Compound; Symmetry; experiment; Functional; Heat of formation [eV/atom]
tetragonal AuZnCuSiTe4; No. 82; -; r2SCAN+rVV10; -0.15
hexagonal PtMn3; No. 194; -; r2SCAN meta-GGA; -0.46
orthorhombic Ni4Sr3Li3N4; No. 71; -; DFT-LDA; -0.69
Tl3GeTe3; P-1; -; r2SCAN meta-GGA; -0.31
hexagonal GaNb4C3; No. 194; -; r2SCAN meta-GGA; -0.66
trigonal Nb2Ca4O9; No. 165; -; r2SCAN meta-GGA; -3.23
monoclinic SnTbO3Cl; No. 12; -; r2SCANh; -2.64
rhombohedral PbSi3Te4; No. 160; -; r2SCAN+rVV10; 0.14
hexagonal MnZr6Te2; No. 189; -; r2SCAN meta-GGA; -0.55
tetragonal ZnCdGe2As4; No. 82; -; r2SCAN+rVV10; -0.16
palmierite-type V2Sr3O8; -; -; r2SCAN+rVV10; -3.18
rhombohedral Sb8S3; No. 166; -; r2SCAN+rVV10; -0.09
Nd2RhAg; P21/m; -; r2SCAN meta-GGA; -0.52
cubic Re2Nb4N; No. 227; -; r2SCAN meta-GGA; -0.45
CdI2-type PdTe2; -; formation enthalpy = -75.75 kJ/mol (298.15 K, solution calorimetry); vdW-DF-cx; -0.34
orthorhombic TlMgSbO4·6H2O; No. 31; -; r2SCAN+rVV10; -1.26
Ba4SI3; P2/c; -; DFT (PBEsol); -1.59
monoclinic Pt8PdTc2; No. 12; -; r2SCAN meta-GGA; -0.14
orthorhombic Sc4O; No. 64; -; r2SCAN+rVV10; -1.29
triclinic WSb14O24; No. 1; -; HSE06 hybrid DFT; -1.31
monoclinic Mg2Ca2As2O; No. 12; -; r2SCAN meta-GGA; -1.59
Ti3SnO; Pm-3m; -; r2SCAN+rVV10; -1.32
rhombohedral GaRh4Ge3; No. 146; -; r2SCAN+rVV10; -0.56
orthorhombic CaSbO2Cl; No. 63; -; r2SCAN+rVV10; -2.34
orthorhombic NOF; No. 19; -; optB86b-vdW; -0.56
monoclinic Au3Pd4; No. 12; -; r2SCAN meta-GGA; -0.09
Ni3CuBe2; P4/mmm; -; r2SCAN+rVV10; -0.29
rhombohedral MoCr3O6; No. 146; -; r2SCAN+U; -2.25
orthorhombic Ba5Sb2O2; No. 46; -; r2SCAN meta-GGA; -1.98
cubic In3La; No. 221; formation enthalpy = -0.5414 eV/atom (AuCu3 type, 298 K, DTA); r2SCAN meta-GGA; -0.59
trigonal MgSm6Ge2S14; No. 143; -; r2SCAN meta-GGA; -1.85
hexagonal AlCuY; No. 189; -; r2SCAN meta-GGA; -0.49